Simulation summary

LAK on r2SCAN geometries run on amorphous Ga-Zn-O with Ga:Zn = 2:1, O atom (bonded to 2 Ga and 1 Zn; 2.99 Å from the defect) at an O vacancy holding one H (charge -1; as H on metal; the missing O was bonded to 3 Ga; nearest metals Ga at 1.6 Å, Ga at 1.7 Å, Ga at 2.2 Å, Zn at 3.3 Å and Ga at 3.5 Å) (remark: such values missed their lab check; a learned potential made the glass; metals trap two of the electrons) finished: ¹⁷O quadrupole coupling C_Q (eQV_zz/h) = 4.33 MHz
HSE06 on r2SCAN geometries run on a-Ga₂O₃, O atom (bonded to 3 Ga; 2.95 Å from the defect) at interstitial H (charge -1; as H on metal; nearest metals Ga at 1.6 Å, Ga at 2.0 Å, Ga at 3.1 Å, Ga at 3.6 Å and Ga at 3.6 Å) (remark: such values missed their lab check; a learned potential made the glass; usually not the lowest form at this charge) finished: ¹⁷O quadrupole coupling C_Q (eQV_zz/h) = 5.10 MHz
r²SCAN run on non-crystalline In–Ga–Zn oxide with [In]:[Ga]:[Zn] = 2:3:1, O atom (bonded to 1 In and 2 Ga at 1.88 to 2.21 Å), quenched, defect-free, sample ID 6 (remark: such values missed their lab check; a learned potential made the glass) finished: ¹⁷O quadrupole coupling C_Q (eQV_zz/h) = 4.53 MHz, EFG tensor asymmetry = 0.14
HSE06 on r2SCAN geometries run on amorphous In-Zn oxide (In:Zn = 1:5), O atom (bonded to 4 Zn; 3.48 Å from the defect) at an O vacancy (charge 0; the missing O was bonded to 4 Zn; nearest metals Zn at 1.6 Å, Zn at 1.8 Å, Zn at 1.8 Å, Zn at 2.2 Å and Zn at 2.7 Å) (remark: such values missed their lab check; a learned potential made the glass; it may ionize in a larger cell) finished: ¹⁷O quadrupole coupling C_Q (eQV_zz/h) = 2.92 MHz
HSE06 on r2SCAN geometries run on amorphous Ga-Zn-O with Ga:Zn = 1:2, O atom (bonded to 3 Ga; 3.01 Å from the defect) at an O vacancy (charge +2; the missing O was bonded to 2 Ga and 2 Zn; nearest metals Zn at 2.1 Å, Ga at 2.5 Å, Ga at 2.6 Å, Ga at 2.6 Å and Zn at 2.7 Å) (remark: such values missed their lab check; a learned potential made the glass) finished: ¹⁷O quadrupole coupling C_Q (eQV_zz/h) = -5.53 MHz
LAK on r2SCAN geometries run on amorphous In-Ga-Zn oxide (In:Ga:Zn = 2:1:3), O atom (bonded to 2 Ga and 1 Zn; 2.65 Å from the defect) at interstitial H (charge +1; as a hydroxyl; nearest metals Ga at 2.4 Å, In at 2.5 Å, Zn at 2.6 Å, Zn at 2.7 Å and In at 3.2 Å) (remark: such values missed their lab check; a learned potential made the glass; includes a lasting rearrangement of the glass) finished: ¹⁷O quadrupole coupling C_Q (eQV_zz/h) = 3.64 MHz
LAK on r2SCAN geometries run on amorphous Ga-Zn-O with Ga:Zn = 1:1, O atom (neighbours Ga at 1.79 Å (which has 4 O), Zn at 1.92 Å (4 O), Zn at 2.05 Å (5 O); 2.67 Å from the defect) at interstitial H (charge -1; as H on metal; nearest metals Ga at 1.6 Å, Zn at 1.7 Å, Zn at 2.7 Å, Ga at 2.7 Å and Ga at 3.2 Å) (remark: such values missed their lab check; a learned potential made the glass; usually not the lowest form at this charge; includes a lasting rearrangement of the glass; the sign means little, as η is near 1) finished: ¹⁷O quadrupole coupling C_Q (eQV_zz/h) = -3.70 MHz, EFG tensor asymmetry = 0.98
HSE06 on r2SCAN geometries run on non-crystalline In–Ga–Zn oxide with [In]:[Ga]:[Zn] = 4:1:1, O atom (bonded to 3 In at 2.07 to 2.11 Å), quenched, defect-free, sample ID 7 (remark: such values missed their lab check; a learned potential made the glass) finished: ¹⁷O quadrupole coupling C_Q (eQV_zz/h) = 3.80 MHz
HSE06 on r2SCAN geometries run on non-crystalline In–Ga–Zn oxide with [In]:[Ga]:[Zn] = 5:1:6, O atom (bonded to 1 In, 1 Ga and 2 Zn; 2.57 Å from the defect) at interstitial H (charge -1; as H on metal; nearest metals In at 1.8 Å, Ga at 2.2 Å, Zn at 2.6 Å, Zn at 2.7 Å and Ga at 2.9 Å) (remark: such values missed their lab check; a learned potential made the glass; usually not the lowest form at this charge) finished: ¹⁷O quadrupole coupling C_Q (eQV_zz/h) = -4.25 MHz
r²SCAN run on non-crystalline In–Ga–Zn oxide with [In]:[Ga]:[Zn] = 1:2:1, O atom (bonded to 1 In and 2 Ga at 1.85 to 2.11 Å), quenched, defect-free, sample ID 8 (remark: such values missed their lab check; a learned potential made the glass) finished: ¹⁷O quadrupole coupling C_Q (eQV_zz/h) = 4.95 MHz, EFG tensor asymmetry = 0.34
LAK on r2SCAN geometries run on non-crystalline In–Ga–Zn oxide with [In]:[Ga]:[Zn] = 1:3:6, O atom (bonded to 1 Ga and 3 Zn; 3.50 Å from the defect) at an O vacancy (charge +2; the missing O was bonded to 4 Zn; nearest metals Zn at 2.4 Å, Zn at 2.8 Å, Zn at 3.0 Å, Zn at 3.1 Å and Ga at 3.6 Å) (remark: such values missed their lab check; a learned potential made the glass; includes a lasting rearrangement of the glass) finished: ¹⁷O quadrupole coupling C_Q (eQV_zz/h) = -2.37 MHz
HSE06 on r2SCAN geometries run on non-crystalline In–Ga–Zn oxide with [In]:[Ga]:[Zn] = 1:1:4, O atom (bonded to 4 Zn at 1.89 to 2.41 Å), quenched, defect-free, sample ID 6 (remark: such values missed their lab check; a learned potential made the glass) finished: ¹⁷O quadrupole coupling C_Q (eQV_zz/h) = 2.05 MHz